Computed values

When Hf2TiN3 (Immm) is calculated with r²SCAN (remark: doubtful: it includes the strain energy of another functional's geometry), the mixing enthalpy with respect to Fm-3m HfN and Fm-3m TiN is 4.218 meV atom⁻¹.